DFT results

Ni substituting for Ir at the Σ3 (111)[1-10] symmetric tilt grain boundary in IrAl with the CsCl structure, A = 0.62 nm² per solute by DFT-r2SCAN (remark: not checked against measurements) => solute segregation energy to the energetically preferred site from a substitutional site in bulk IrAl (negative if bound) -0.26 eV